Q: What does r2SCAN ΔSCF on r2SCAN+rVV10 geometries give for a surface Si atom (bonded to F and 3 Si; 1.6 Å below the surface's top heavy atom; one of 9 alike) of Si(111), with one F on each top Si atom (remark: an idealized termination)?
A: The core-level Si 2p3/2 binding energy (from the vacuum level, calibrated to one measured line) is 106.94 eV, the core-level Si 2p3/2 binding-energy shift (relative to the substrate's own line) is 0.95 eV, the initial-state part of the Si 2p3/2 shift (relative to the substrate's own line) is 0.50 eV and the final-state (screening) part of the Si 2p3/2 shift (relative to the substrate's own line) is 0.45 eV.

Q: What does PBEsol ΔSCF on r2SCAN+rVV10 geometries give for a surface Si atom (bonded to 4 Ni, and to O and Ru of the adsorbate; 0.2 Å above the adsorbate-free surface's top heavy atom) beside reacted RuO4 (split into O3Ru (on Ni and Si) and O (on Si)) on clean NiSi(010) surface (indexed in Pnma with b as the shortest axis) (adsorbed at a surface density of 0.89 × 10¹⁴ per cm²) (remark: its lab check passed, but had no case like this; the thin slab distorts; the surface is metastable, as it has a lower form; other products may be lower)?
A: The core-level Si 2p3/2 binding energy (from the Fermi level, calibrated to one measured line) is 99.79 eV and the core-level Si 2p3/2 binding-energy shift (relative to the substrate's own line) is 0.03 eV.

Task: estimate the HSE06 ΔSCF on r2SCAN+rVV10 geometries result for a surface Si atom (bonded to 3 O, and to F of the adsorbate; 1.5 Å below the adsorbate-free surface's top heavy atom) beside reacted XeF2 (split into FXe (on O) and F (on Si)) on SiO2 (amorphous, dried, strained and exposed Si, free OH: 1.4/nm²) (adsorbed at a surface density of 0.69 × 10¹⁴ per cm²) (remark: its lab check passed, but had no case like this; one small patch, and a learned potential made the glass; the surface is metastable, as it has a lower form; other products may be lower).
Answer: core-level Si 2p3/2 binding energy (from the vacuum level of the adsorbate-free surface, calibrated to one measured line) 109.43 eV and core-level Si 2p3/2 binding-energy shift (relative to the substrate's own line) 0.58 eV

Q: What does r2SCAN ΔSCF on r2SCAN+rVV10 geometries give for a surface Si atom (bonded to 3 Co and 3 Si, and to F of the adsorbate; 0.2 Å below the adsorbate-free surface's top heavy atom; one of 3 alike) beside reacted ClF3 (split into Cl (on Si) and 3 × F (on Si)) on CoSi2(111) without adsorbates, its outer trilayer consisting of one Co plane between two Si planes (adsorbed at a surface density of 0.91 × 10¹⁴ per cm²) (remark: its lab check passed, but had no case like this; other products may be lower)?
A: The core-level Si 2p3/2 binding energy (from the Fermi level, calibrated to one measured line) is 100.23 eV, the core-level Si 2p3/2 binding-energy shift (relative to the substrate's own line) is 0.84 eV, the initial-state part of the Si 2p3/2 shift (relative to the substrate's own line) is 0.59 eV and the final-state (screening) part of the Si 2p3/2 shift (relative to the substrate's own line) is 0.25 eV.

Q: What does PBEsol ΔSCF on r2SCAN+rVV10 geometries give for a surface Si atom (bonded to 3 N, and to O of the adsorbate; 0.2 Å below the adsorbate-free surface's top heavy atom) beside intact adsorbed CO on pristine (0001) facet of β-phase Si3N4 (adsorbed at a surface density of 0.67 × 10¹⁴ per cm²) (remark: its lab check passed, but had no case like this; the surface is metastable, as it has a lower form)?
A: The core-level Si 2p3/2 binding energy (from the vacuum level of the adsorbate-free surface, calibrated to one measured line) is 108.42 eV and the core-level Si 2p3/2 binding-energy shift (relative to the substrate's own line) is 1.69 eV.

Q: What does PBEsol ΔSCF on r2SCAN+rVV10 geometries give for a Si atom (bonded to 2 H and 2 Cl) of gaseous dichlorosilane (SiH2Cl2) (isolated gas-phase molecule)?
A: The core-level Si 2p3/2 binding energy (from the vacuum level, calibrated to one measured line) is 108.74 eV and the core-level Si 2p3/2 binding-energy shift (relative to Si bonded to 4 H in gaseous SiH4) is 1.64 eV.

Q: What does r2SCAN ΔSCF on r2SCAN+rVV10 geometries give for a Si atom (in C2H7OSi; bonded to O and 2 C, and to O of the surface) of reacted SiMe3(OH) (split into C2H7OSi (on Al and O) and CH3 (on Al)) on bare (0001) surface of α-Al2O3 (adsorbed at a surface density of 0.73 × 10¹⁴ per cm²) (remark: its lab check passed, but had no case like this; other products may be lower)?
A: The core-level Si 2p3/2 binding energy (from the vacuum level of the adsorbate-free surface, calibrated to one measured line) is 107.37 eV.